First-principles data

According to r2SCAN+rVV10, bis(dimethylamino)dimethylsilane adsorbed on bare cubic TaN(100), distorted (1.54 nm² cell) (remark: a structure isn't fully relaxed; the ideal slab's distortion is peculiar to this cell) has a closest Si···N contact, Si of the molecule to N of the surface of 1.78 angstrom, a closest N···Ta contact, N of the molecule to Ta of the surface of 2.29 angstrom, a maximum fractional increase in the molecule's Si-N bond length upon adsorption of 20 % and a Bader net charge of the adsorbate of 0.08 e.